Formula; System; Method; Remark; ⟨d⟩ of the stretching bonds [angstrom]
Q³ α-cristobalite SiO2(101) surface (4.9 SiOH nm⁻²); "band of the Si-O stretch of OH bonded to Si (mixed with the bend of OH bonded to Si; motion of the slab's own bonds; 6 modes per cell) at the reacting site before the step O-H* + SiMe3(OMe) → O-SiMe2(OMe)* + CH4, cell area 1.6 nm²"; GGA-PBEsol; -; 1.641
amorphous InGaZnO4 with 6.9 OH per nm²; band of the O-H stretch of weakly hydrogen-bonded OH bonded to Ga (one mode per cell) at the reacting site before the step O-H* + O-AlMe2* → (O)2AlMe* + CH4 (earlier: AlMe3 monomer binds at O-H and loses Me as CH4), 1.2 nm² cell; GGA-PBEsol; one small patch, and a learned potential made the glass; 0.978
β-Si3N4(0001) (NH2: 6.0 nm⁻², NH: 6.0 nm⁻²); "band of the C-C stretch of CH bonded to two C (mixed with the Si-C stretch of C bonded to two C and Si; bend of CH bonded to two C; the 3rd highest in wavenumber of 3 such; one mode per cell) at the reacting site after the step N-H* + SiPh(OMe)3 → N-SiPh(OMe)2* + MeOH, cell area 1.5 nm²"; rev-vdW-DF2; the product may have lower forms; 1.404
bare (0001)-oriented Ru; band of the antisymmetric Si-C stretch of CH3 bonded to Ru and Si (one mode per cell) at the reacting site before the step SiMe3* → SiMe2* + Me* (earlier: SiMe3(NMe2) dissociates at its bond to NMe2), cell area 1.0 nm²; rev-vdW-DF2; -; 1.937
bare Mo(110); band of the antisymmetric Mo-C stretch of CH2 bonded to three Mo (one mode per cell) at the reacting site after the step Me* → CH2* + H* (earlier: Me is adsorbed alone), 1.1 nm² cell; GGA-PBEsol; the product may have lower forms; 2.180
AlN(0001) surface with 75% of the surface Al sites terminated by OH and 25% by H2O; "band of the Al-O stretch of OH bonded to Al (mixed with the bend of OH bonded to Al; motion of the slab's own bonds; the higher in wavenumber of 2 such; 2 modes per cell), cell area 1.0 nm²"; rev-vdW-DF2; the slab has an unscreened polarization field; 1.775
Si(100)-2×1 saturated with one NH2 and one H per dimer (NH2 groups aligned on one side of the row); band of the symmetric C-H stretch of CH3 bonded to C (3 modes per cell) at the reacting site after the step N-H* + Hf(NEtMe)4 → N-Hf(NEtMe)3* + HNEtMe, cell area 1.2 nm²; GGA-PBEsol; the product may have lower forms; 1.104
hydroxylated (001)-oriented monoclinic HfO2 surface with 7.6 × 10¹⁴ bridging OH/cm²; "band of the antisymmetric Hf-O stretch of O bonded to three Hf (mixed with the Hf-O stretch of O bonded to two Hf; the 3rd highest in wavenumber of 3 such; one mode per cell) at the reacting site after the step O-H* + (O)2HfCl2* → (O)3HfCl* + HCl (earlier: HfCl4 binds at O-H and loses Cl as HCl, then the grafted group loses Cl as HCl to another O-H; one surface proton had also moved), cell area 1.1 nm²"; GGA-PBEsol; the product may have lower forms; 2.063